Calculated properties

When tetragonal ZnPt$_{4}$Pd$_{4}$ in I4/mmm is calculated with DFT (r2SCAN), the electrons per atom (filled shells, Pd 4d) is 9.3, the band centre from the Fermi level (filled shells, Pd 4d) is -2.78 eV, the electrons per atom (filled shells, Pt 5d) is 9.0, the band centre from the Fermi level (filled shells, Pt 5d) is -3.11 eV, the electrons per atom (filled shells, Zn 3d) is 10 and the band centre from the Fermi level (filled shells, Zn 3d) is -7.12 eV.

When orthorhombic silver gallium sulfide is calculated with DFT (r2SCAN), the electrons per atom (filled shells, Ag 4d) is 9.8, the band centre from the valence band top (filled shells, Ag 4d) is -2.78 eV, the electrons per atom (filled shells, Ga 4s) is 1.0, the band centre from the valence band top (filled shells, Ga 4s) is -8.02 eV, the electrons per atom (filled shells, Ga 4p) is 1.7 and the electrons per atom (filled shells, S 3p) is 4.7.

We ran DFT (r2SCAN) on tetragonal WLa$_{3}$N$_{5}$ in I4/mcm and found that its electrons per atom (filled shells, N 2p) is 4.0 and its band centre from the valence band top (filled shells, N 2p) is -2.78 eV.

We ran DFT (r2SCAN) on hexagonal Ni$_{6}$MgSi$_{4}$ in P$\bar{6}$m2 and found that its electrons per atom (filled shells, Ni 3d) is 8.9, its band centre from the Fermi level (filled shells, Ni 3d) is -2.78 eV, its electrons per atom (filled shells, Si 3p) is 3.2 and its band centre from the Fermi level (filled shells, Si 3p) is -4.66 eV.

We ran DFT (r2SCAN) on La5Re2O12 in C2/m and found that its electrons per atom (filled shells, La 5d) is 1.1, its band centre from the valence band top (filled shells, La 5d) is -4.05 eV, its electrons per atom (filled shells, La 4f) is 0.2, its band centre from the valence band top (filled shells, La 4f) is -3.11 eV, its electrons per atom (filled shells, Re 5d) is 4.5 and its band centre from the valence band top (filled shells, Re 5d) is -4.67 eV.

When orthorhombic U$_{2}$NaO$_{2}$Br$_{6}$ in Immm is calculated with r²SCAN+rVV10, the electrons per atom (filled shells, Br 4p) is 5.3 and the band centre from the valence band top (filled shells, Br 4p) is -2.76 eV.

When cubic Ta$_{3}$PaK$_{4}$O$_{12}$ in Im$\bar{3}$m is calculated with DFT (r2SCAN), the electrons per atom (filled shells, Ta 5d) is 2.3, the band centre from the valence band top (filled shells, Ta 5d) is -3.43 eV, the electrons per atom (filled shells, O 2p) is 4.9 and the band centre from the valence band top (filled shells, O 2p) is -2.12 eV.

When hexagonal ZnPt$_{2}$Ce in P6$_{3}$/mmc is calculated with DFT (r2SCAN), the electrons per atom (filled shells, Zn 3d) is 10 and the band centre from the Fermi level (filled shells, Zn 3d) is -7.31 eV.

When rhombohedral Bi$_{2}$Au$_{9}$Ba in R$\bar{3}$m is calculated with DFT (r2SCAN), the electrons per atom (filled shells, Bi 6p) is 3.3 and the band centre from the Fermi level (filled shells, Bi 6p) is -3.04 eV.

We ran DFT (r2SCAN) on monoclinic Zn$_{2}$Pt$_{8}$Ta in C2/m and found that its electrons per atom (filled shells, Ta 5d) is 3.8, its band centre from the Fermi level (filled shells, Ta 5d) is -3.80 eV, its electrons per atom (filled shells, Pt 5d) is 9.0, its band centre from the Fermi level (filled shells, Pt 5d) is -3.49 eV, its electrons per atom (filled shells, Zn 3d) is 10 and its band centre from the Fermi level (filled shells, Zn 3d) is -7.30 eV.

When trigonal ScBiSbO$_{6}$ in P$\bar{3}$1c is calculated with DFT (r2SCAN), the electrons per atom (filled shells, Bi 6s) is 1.5, the band centre from the Fermi level (filled shells, Bi 6s) is -8.71 eV, the electrons per atom (filled shells, Bi 6p) is 1.2, the band centre from the Fermi level (filled shells, Bi 6p) is -4.54 eV, the electrons per atom (filled shells, Sc 3d) is 1.1 and the band centre from the Fermi level (filled shells, Sc 3d) is -3.26 eV.

When rhombohedral Ag$_{2}$YIO$_{6}$ in R$\bar{3}$ is calculated with DFT (r2SCAN), the electrons per atom (filled shells, O 2p) is 5.0 and the band centre from the valence band top (filled shells, O 2p) is -3.11 eV.